Simulation summary

We ran LDA on monoclinic ZrTaS4 [Cm, #8] and found that its mean density of states in a window of roughly ±0.2 eV centred on EF is 0.858 states/eV per atom.

When TiIrGeSi [Cmmm] is calculated with HSE06 (remark: doubtful: it relaxed to a cell whose proportions differ from the given one's by over 8%), the atomic volume is 14.3 Å³/atom.

We ran LDA on tetragonal MgSc2ZrO [P4/mmm, #123] and found that its compression modulus is 112 GPa.

We ran DD-RSH-CAM on rhombohedral MgSiO3 (magnesium metasilicate) [R32, #155] and found that its theoretical minimum direct band gap is 9.398 eV. In the lab, MgSiO3 (enstatite, Pbca) shows a band gap of 8.8 eV (300 K, normal-incidence specular reflectance).

We ran r2SCAN on hexagonal NbIrP [P-62m, #189] (on the lattice of ZrIrP) (remark: doubtful) and found that its intrinsic resistivity at 300 K is 223.0 micro-ohm cm.

We ran optB88-vdW on orthorhombic MgGa2O4 (magnesium gallium oxide) [Cmcm, #63] and found that its electron effective mass m* is 0.27 m₀.

When tetragonal TiHf2CN2 [I4mm, #107] (on the lattice of TiNb2CN2) is calculated with HSE06, the theoretical bandgap energy is 0.00 eV.

When hexagonal PtNi5 [P-6m2, #187] is calculated with PBEsol, the net spin moment is 0.60 μB/atom.

When Ga2AlBP4 [P3m1] is calculated with r2SCAN, the formation energy from the elements is -0.36 eV per atom.

We ran rSCAN on SrZrO2Se [P4mm] and found that its formation energy from the elements is -3.08 eV per atom.

We ran LDA on rhombohedral Hf2GaO [R3m, #160] and found that its theoretical bandgap energy is 0.00 eV.

We ran LDA on Cd2SO [P-4m2] (remark: doubtful: it includes the strain energy of another functional's geometry) and found that its formation energy referenced to the F-43m phases of CdS and CdO is 51.82 meV per atom.

When orthorhombic LaSbO4 (lanthanum orthoantimonate) [Cmmm, #65] is calculated with LDA, the formation energy from the elements is -2.50 eV per atom.

We ran HSE06 on monoclinic K2CdPbO4 [P2/m, #10] and found that its unit-cell parameter a is 5.886 Å, its unit-cell edge length b is 3.418 Å, its cell length c is 6.418 Å, its density is 6.230 g cm⁻³, its mean nearest-neighbor separation is 2.335 Å and its interaxial angle β in the conventional cell is 107.6 degrees.

We ran PBEsol on trigonal VMo2Co9 [P-3m1, #164] and found that its compression modulus is 288 GPa.

We ran SevenNet-0 (machine-learned potential) on tetragonal Cu5SnSi [P4/mmm, #123] and found that its lowest ω_opt(Γ) (< 0 if imaginary) is 60.90 cm^-1.